Crystal  Symmetry  System  Theory  Remark  Result
bond-breaking step MoOF4* → MoOF3* + F* on oxygen-precovered molybdenum (110), 10.7 O nm⁻²  -  cell cross-section 1.12 nm^2  harmonic transition-state theory on RPBE//rev-vdW-DF2  the layer rearranges into a higher form than its reference, and a lower one may exist; the layer has a lower arrangement that the search missed  log10 of the backward rate constant in s⁻¹ (300 °C, per site at unit coverages) 6.1
α-cristobalite SiO2(101) surface with 4.9 single silanol groups per nm²  -  band of the Hf-N stretch of N bonded to two C and Hf (mixed with the skeletal bend at N bonded to two C and Hf; the lower in wavenumber of 2 such; one mode per cell) at the reacting site after the step O-H* + HfCp(NMe2)3 → O-Hf(C5H5)(NMe2)2* + HNMe2, supercell cross-section 1.6 nm²  r²SCAN+rVV10  not checked against measurements; the product may have lower forms  infrared intensity (per cell, field normal to the surface) 0.4 km/mol
P_Ge at a Ge dangling bond with two Ge and one O back-bonds near the Ge(001)/GeO2 interface  -  depth in Ge = 0.8 Å, relative to interface 1  TASK  one site in one model; one charge is only metastable; the same calculation in HSE06 missed its lab check  transition level above valence band of Ge (+1/0) -0.70 eV
In-Ga-Zn oxide (amorphous, 1:1:2 metal atomic ratio)  -  O atom (bonded to 1 Ga and 3 Zn; 3.26 Å from the defect) at an O vacancy (charge +2; the missing O was bonded to 4 Zn; nearest metals Zn at 2.2 Å, Zn at 2.5 Å, Zn at 2.6 Å, Ga at 3.3 Å and Ga at 3.6 Å)  DFT (r2SCAN)  such values missed their lab check; a learned potential made the glass  quadrupole coupling C_Q of ¹⁷O 2.89 MHz; field-gradient asymmetry η 0.89
GaN  -  N(i)-Fe(Ga) complex, total spin moment of 4 μB in the 0 charge state and 3 μB in the -1 charge state  hybrid DFT (HSE06)  such values missed their lab check  relaxation energy (charge 0, from the geometry of charge -1) 0.47 eV; Huang Rhys factor (charge 0, from the geometry of charge -1) 13; effective phonon energy (charge 0, along the 0/-1 configuration coordinate) 29 meV; relaxation energy (charge -1, from the geometry of charge 0) 0.50 eV; Huang Rhys factor (charge -1, from the geometry of charge 0) 12; effective phonon energy (charge -1, along the 0/-1 configuration coordinate) 34 meV
wurtzite GaN with Be on 8.33% of the cation sites and Zr on 8.33% of the cation sites  -  stress-free, one quasi-random Ga40Be4Zr4N48 cell, uniform polarization reversal through the layered hexagonal structure  DFT (PBEsol)  the same calculation in r2SCAN+rVV10 missed its lab check; real films switch at far lower fields  intrinsic coercive field from the path's steepest slope (forward) 27.7 MV/cm; intrinsic coercive field from the path's steepest slope (backward) 28.4 MV/cm
bare tetragonal SrTiO3(001), SrO-ended  -  ordered monolayer of the phosphonic acid C12H27O3P (R-PO(OH)2 → RPO3H* + H*, R = dodecyl, H* on a surface anion), 2.2 molecules per nm², 2 per cell  rev-vdW-DF2  protons moved, so the layer isn't quite the equation's product; includes a rearrangement of the surface  number of gauche bonds in the tails 0 per cell; mean number of bonds to the surface 5.5 per molecule; mean bond length from the molecule's O to the surface's Sr 2.66 Å
monoclinic ZrO2  P21/c  Mg on Zr's site next to Y on Zr's site, charge 0, spin 1/2, about C1 symmetry, nucleus: Zr with 7 O at 2.11 to 2.28 Å, 3.12 Å from the atom with the most spin  hybrid DFT (HSE06)  the isotropic part is numerically unsure by about 3 MHz; the isotropic part lacks core polarization  principal ⁹¹Zr hyperfine value (smallest in size) 2.02 MHz; principal ⁹¹Zr hyperfine value (middle in size) 3.35 MHz; principal ⁹¹Zr hyperfine value (largest in size) 3.76 MHz